* IrAl2 in Immm: r2SCAN-L mean density of states in a window of roughly ±0.2 eV centred on E_F 0.183 states/eV per atom, average electron speed at the Fermi level 7.766 10⁵ m/s
* BaGaAlSe4 in P4/nbm, under biaxial strain of -1.5% in the (001) plane: r2SCANh calculated VBM–CBM gap 2.84 eV
* Ba2GdSbO6 in Fm-3m: r2SCAN+SOC total magnetic moment per atom 0.70 μB per atom
* Pb2CdSe3 in P-3m1: r2SCAN calculated lowest direct band-gap energy E_dir 0.795 eV
* BaSr3Ag4Se6 in Cm: PBEsol frequency of the highest optical mode at Γ in the computed cell 181.6 cm⁻¹, E_mix (ref. Ba2Ag2Se3 and Sr2Ag2Se3, both C2/m) -5.698 meV per atom
* AgBiSTe in R3m: r2SCAN calculated VBM–CBM gap 0.70 eV
* CdHfN2 in I41/amd: HSE06 enthalpy of formation -0.77 eV/atom
* LiTlZrF6 in P312, +1.5% biaxial strain in the (0001) plane: MACE-MPA-0 (machine-learned potential) strain energy per atom 1.249 meV per atom, mean in-plane stress σ_∥ (positive = tensile) 0.697 GPa
* Co6Zn3Si2Ge in Cmmm, under biaxial strain of +1% in the (001) plane: r2SCAN a 3.951 Å, b lattice parameter 11.88 Å, c-axis length 5.670 Å, crystal density 8.472 g cm⁻³, average nearest-neighbor distance 2.379 Å, shortest Co–X distance (X in the first shell) 2.328 Å
* ordered Hg0.75Zn0.25S in P-43m: PET-OMAD-S (machine-learned potential) enthalpy of formation -0.34 eV/atom
* AlBF4 in I-42m: HSE06 calculated lowest direct band-gap energy E_dir 5.061 eV
* YScCdAg in F-43m: PBEsol elastic tensor component C44 37.45 GPa, direction-averaged Drude plasma frequency 4.207 eV, direction-averaged resistivity scaling figure of merit (ρ_0λ) 12.11 10⁻¹⁶ Ω m², Poisson's ratio from the Hill-averaged bulk and shear moduli 0.348, polycrystalline longitudinal sound velocity 4.067 km s⁻¹, shear sound speed (polycrystalline) 1.964 km s⁻¹
* Cs2KCuF6 in Fm-3m, -2.4% biaxial strain in the (111) plane: MACE-MPA-0 (machine-learned potential) volume per atom 18.4 Å³ per atom
* Tl2SeI4 in I4/mmm: optB88-vdW directional harmonic mean hole mass ⟨1/m_h*⟩⁻¹ 0.919 m_0, G_Hill 6.77 GPa, aggregate Young's modulus Y (VRH) 17.51 GPa, elastic tensor component C11 31.06 GPa, elastic tensor component C12 8.43 GPa
* TiTaMo2 in F-43m: r2SCAN crystal density 10.74 g cm⁻³, average nearest-neighbor distance 2.764 Å, a 6.384 Å, mean Mo-site bond distance (CN = 8) 2.764 Å
* Zr2CSb in R-3m: r2SCAN enthalpy of formation -0.87 eV/atom
* ordered Hf1.5Ti0.5Ge in Fmm2: PBEsol polycrystalline longitudinal sound velocity 4.926 km s⁻¹, shear sound speed (polycrystalline) 2.957 km s⁻¹, elastic-constant Debye temperature T_D 370.9 K
* CoPdNi2In in P3m1: PET-OMat-S (machine-learned potential) (remark: without LO-TO splitting) highest-frequency Γ mode without LO–TO splitting 267 cm⁻¹
* BeZnTe2 in I-42d: r2SCAN conduction-band effective mass 0.35 m_0
* ordered NbW0.5Mo0.5 in Fm-3m: MS0 mean density of states in a window of roughly ±0.2 eV centred on E_F 0.561 states/eV per atom, average electron speed at the Fermi level 8.428 10⁵ m/s
* ethanedioic acid (C2H2O4) in P21/c: HSE06+D3(BJ) calculated lowest direct band-gap energy E_dir 5.332 eV
* Pd3Ag2AuO6 in P2/m: r2SCAN average bond length from Ag to its 4 closest atoms 2.228 Å, average bond length from Au to its 4 closest atoms 2.052 Å
* Li2SnSTe2 in P3m1: PET-OMAD-S (machine-learned potential) volume per atom 22.6 Å³ per atom
* Cr3Ru in Immm: HSE06 shear sound speed (polycrystalline) 4.096 km s⁻¹, elastic-constant Debye temperature T_D 597.5 K